r2SCAN+D3(BJ) gives a neutral selenium-on-tungsten antisite (next to 2 S and 4 Se) in W2Mo3S4Se6 in Cm (supercell size: 30 atoms) a mean radial displacement of the defect's first coordination shell (positive outward) of 0.115 Å and a maximum atomic displacement in the host lattice of 0.222 Å.
GGA-PBEsol predicts that a neutral missing iron atom (site 3 of 4) in MgSc3Fe8 in R3m (supercell size: 36 atoms) has a mean radial displacement of the defect's first coordination shell (positive outward) of 0.011 Å and a maximum atomic displacement in the host lattice of 0.067 Å.
GGA-PBEsol predicts that a neutral O vacancy (4-fold site) in Mn2Sb2O7 in Fd-3m (44-atom cell) (remark: not the ground state) has a mean radial displacement of the defect's first coordination shell (positive outward) of 0.312 Å and a maximum atomic displacement in the host lattice of 0.326 Å.
r²SCAN gives a neutral missing palladium atom (site 5 of 5) in ScNbPd14 in P4/mmm (supercell size: 32 atoms) a mean radial displacement of the defect's first coordination shell (positive outward) of -0.043 Å and a maximum atomic displacement in the host lattice of 0.100 Å.
r²SCAN gives a neutral missing rubidium atom (8-fold site) in Rb2As3 in Fmmm (supercell size: 30 atoms) a mean radial displacement of the defect's first coordination shell (positive outward) of 0.052 Å and a maximum atomic displacement in the host lattice of 0.207 Å.
HSE predicts that a neutral O vacancy (site 6 of 8) in Mg3Cd2Zn3O8 in P3m1 (64-atom cell) has a mean radial displacement of the defect's first coordination shell (positive outward) of -0.117 Å and a maximum atomic displacement in the host lattice of 0.263 Å.
r²SCAN gives a neutral Ba vacancy (next to 1 Ag and 2 Rh) in Ba8Rh3Ag in R-3m (24-atom cell) a mean radial displacement of the defect's first coordination shell (positive outward) of -1.114 Å and a maximum atomic displacement in the host lattice of 3.561 Å.
HSE gives a neutral missing selenium atom (next to 3 Cd and 3 Pb) in Pb2CdSnSe4 in R-3m (supercell size: 32 atoms) a mean radial displacement of the defect's first coordination shell (positive outward) of -0.042 Å and a maximum atomic displacement in the host lattice of 0.350 Å.